Calculated properties

Q: What does r2SCAN give for Ge5SSe3Te [R3m] ((0001) plane strained biaxially by +0.5%)?
A: The lowest ω_opt(Γ) (< 0 if imaginary) is 35.21 cm⁻¹.